Computed values

tetragonal Ca3Sr2Ba in #123 was studied in r²SCAN, where its computed band-gap energy equals 0.00 eV. hexagonal GaMo2TiC2 in #194 (in the unit cell of TiMo2AlC2) was studied in HSE06, where its computed band-gap energy equals 0.00 eV. Y3Co2Ga in P4/mmm (-2.25% biaxial strain in the (001) plane) was studied in HSE06, where its computed band-gap energy equals 0.00 eV. tetragonal SnAlNaS4 in #82 was studied in HSE06, where its computed band-gap energy equals 3.89 eV.